First-principles data

| Formula | Space group | Functional | Remark | Energy of mixing from Co2AlSi and Fe2AlSi in the Fm-3m structure [meV/atom] |
|---|---|---|---|---|
| Fe4Co2Al3Si3 | Imm2 | AM05 | doubtful: it includes the strain energy of another functional's geometry | -37.79 |